Simulation summary

Formula & Space group & Case & Functional & Remark & Result \\
\hline
ditantalum carbide & P-3m1, trigonal & interstitial Al & r²SCAN & - & q_Bader(Al) 0.17 e; Al magnetic moment 0.0 μ_B; trace of the relaxation volume tensor 17.8 Å^3; d_min(Al-Ta) 2.37 angstrom; d_min(Al-C) 2.50 angstrom \\
wurtzite aluminium nitride & P6_3mc, hexagonal & Al self-interstitial, q = -1 & r²SCAN & - & Bader charge of one Al atom 2.8 Å from the defect center 2.38 e; average Bader charge of 2 N atoms 2.9 Å from the defect center -2.40 e; average Bader charge of 2 N atoms 3.2 Å from the defect center -2.40 e; average Bader charge of 2 Al atoms 3.3 Å from the defect center 2.40 e; Bader charge of one N atom 3.4 Å from the defect center -2.43 e; Bader charge of one N atom 3.5 Å from the defect center -2.41 e \\
alpha-aluminum(III) oxide & - & Cl-Cl pair (Cl_O–Cl_O), charge 0, atom: Al with 4 O at 1.78 to 1.93 Å and 2 Cl at 2.28 to 2.30 Å, 2.3 Å from the defect & r²SCAN & leaves out electrons in basins with no nucleus & Al Bader charge q (ground state) 2.49 e; change in Al Bader charge relative to the perfect crystal -0.02 e \\
bare RuAl (110) substrate & - & surface Al atom (bonded to 6 Ru and 4 Al, and to Br of the adsorbate; 0.1 Å below the adsorbate-free surface's top heavy atom) beside reacted HBr (split into Br (on Al and Ru) and H (on Ru)), coverage 1.00 × 10¹⁴ cm⁻² & r2SCAN on r2SCAN+rVV10 geometries & other products may be lower & ground-state q_Bader(Al) 1.98 e; final-state partial charge on Al from Bader analysis, including the charge of the core hole 0.61 e \\